Formula & Symmetry & System & Method & Remark & Surface energy γ [J/m²] \\
\hline
ZrRh3Zn2 & P-3m1 & (10-10) surface, 11.3 Å film & PET-MAD-S 1.6 (machine-learned potential) & - & 2.2 \\
La3Zn2 & I4/mmm & (101) surface, 3.7 Å film & DFT-PBEsol & - & 1.0 \\
imiterite (HgAg$_{2}$S$_{2}$) & P2$_{1}$/c, #14 & (0 1 0) face, 3.9 Å slab & PBEsol+D3(BJ) & doubtful: it includes the strain energy of another functional's geometry & 1.0 \\
(11$\bar{2}$0)-oriented MnSc$_{2}$MgO$_{6}$ surface & R$\bar{3}$, #148 & 7.9 Å slab & DFT-r2SCAN & - & 1.4 \\
(1 0 0)-oriented PdHf$_{2}$Si$_{2}$ surface & Immm, #71 & 7.6 Å slab & MS0 & doubtful: it includes the strain energy of another functional's geometry & 2.3 \\
(1 1 0)-oriented AuBaO$_{2}$ surface & C2/m, #12 & 8.8 Å slab & DFT-PBEsol & - & 1.1 \\
(0 0 1)-oriented NiPd$_{2}$ surface & Immm, #71 & 12.2 Å slab & r2SCAN+rVV10 & doubtful: it includes the strain energy of another functional's geometry & 2.1 \\
(0 0 1)-oriented W$_{2}$Ca$_{2}$N$_{5}$ surface & C2/m, #12 & 11.4 Å slab & DFT-PBEsol & - & 0.8 \\
Sc2MnNiO6 & P21/c & (010) surface, 5.3 Å film & r2SCAN+rVV10 & not the ground state; doubtful: it includes the strain energy of another functional's geometry & 1.9 \\
Ba2ScO4 & I4/mmm & (100) surface, 8.3 Å film & DFT-HSE06 & doubtful: it includes the strain energy of another functional's geometry & 0.7 \\
(1 0 1)-oriented IrCr surface & P4/mmm, #123 & 10.7 Å slab & vdW-DF & doubtful: it includes the strain energy of another functional's geometry & 2.3 \\
(11$\bar{2}$0)-oriented PdLiRbF$_{6}$ surface & P312, #149 & 10.5 Å slab & WC & - & 0.9 \\
(10$\bar{1}$0)-oriented MgSr$_{5}$ surface & P$\bar{6}$2m, #189 & 18.2 Å slab & TM & doubtful: it includes the strain energy of another functional's geometry & 0.5 \\
(1 1 1)-oriented L12-ordered Cu$_{3}$Ag surface & - & 8.6 Å slab & EAM (force field) & - & 1.1 \\
dicalcium cuprate (Ca$_{2}$CuO$_{3}$) & Immm, #71 & (1 0 0) face, 6.5 Å slab & DFT-PBEsol & - & 1.4 \\
(11$\bar{2}$0)-oriented NbTaHf surface & P3m1, #156 & 7.0 Å slab & r2SCAN+SOC & doubtful: it includes the strain energy of another functional's geometry & 2.2 \\
(0 0 1)-oriented Zr$_{2}$ScP surface & Cmcm, #63 & 12.5 Å slab & DFT-r2SCAN & - & 2.1 \\
(1 1 1)-oriented SnIn$_{3}$ surface & Pm$\bar{3}$m, #221 & 10.8 Å slab & DFT-HSE06 & doubtful: it includes the strain energy of another functional's geometry & 0.4 \\
(1 0 1)-oriented Al$_{4}$AuPd surface & P4/mmm, #123 & 13.7 Å slab & DFT-PBEsol & - & 1.3 \\
(11$\bar{2}$0)-oriented Cu$_{3}$Ni surface & R$\bar{3}$m, #166 & 3.7 Å slab & PET-OMat-S (machine-learned potential) & - & 1.9 \\
(11$\bar{2}$0)-oriented Sc$_{2}$PBi surface & R$\bar{3}$m, #166 & 9.5 Å slab & r2SCAN+SOC & - & 1.2 \\
ScCuB & Cmcm & (100) surface, 6.8 Å film & DFT-HSE06 & doubtful: it includes the strain energy of another functional's geometry & 2.3 \\
Ag8Zn2Ga & C2/m & (001) surface, 12.2 Å film & r2SCAN+SOC & doubtful: it includes the strain energy of another functional's geometry & 1.1 \\
(1 1 0)-oriented GaSc$_{2}$Te surface & Cmcm, #63 & 8.0 Å slab & MS0 & doubtful: it includes the strain energy of another functional's geometry & 1.3 \\
NbIr8 & I4/mmm & (110) surface, 11.6 Å film & MACE-MPA-0 (machine-learned potential) & - & 2.5 \\
(10$\bar{1}$0)-oriented W$_{3}$V$_{3}$Ge$_{2}$ surface & R32, #155 & 7.9 Å slab & DFT-PBEsol & - & 2.9 \\
(1 0 0)-oriented Co$_{4}$Ir$_{5}$ surface & I4/mmm, #139 & 7.8 Å slab & DFT-r2SCAN & not the ground state & 2.7 \\
BaPtGa2 & R-3m & (11-20) surface, 4.3 Å film & HISS+SOC & doubtful: it includes the strain energy of another functional's geometry & 0.8 \\
(1 0 0)-oriented In$_{3}$Mg$_{2}$Ca$_{3}$ surface & Immm, #71 & 11.7 Å slab & DFT-r2SCAN & - & 1.0 \\
(0 1 0)-oriented MnP-type iridium monosilicide surface & - & 9.7 Å slab & rVV10 & doubtful: it includes the strain energy of another functional's geometry & 2.1 \\
(0 1 0)-oriented Cd$_{2}$MgSTe$_{2}$ surface & Cm, #8 & 6.6 Å slab & DFT-HSE06 & - & 0.3 \\
(10$\bar{1}$0)-oriented AlAu$_{2}$Hf surface & P6$_{3}$/mmc, #194 & 11.4 Å slab & DFT-HSE06 & doubtful: it includes the strain energy of another functional's geometry & 1.9 \\